PET-OMAD-S+D3(BJ) (machine-learned potential) gives rhombohedral BiSbTe3 in R3m, No. 160 an atomic volume of 31 Å³/atom.

PBE predicts that the (001) surface of Au in Fm-3m (22.4 Å film) (remark: doubtful: it includes the strain energy of another functional's geometry) has a surface energy per unit area of 1.1 J/m². In the lab, Au (fcc, Fm-3m) shows a mean surface energy of 1.4 J/m² (solid surface tension).

HSEsol predicts that the cubic AgNaO (110) surface in F-43m, No. 216 (thickness t = 8.1 Å) has an electron affinity (EA) of 3.2 eV.

r2SCAN+D3(BJ) predicts that ZrSnS4 in P2/m has a mean interlayer distance of 5.894 angstrom.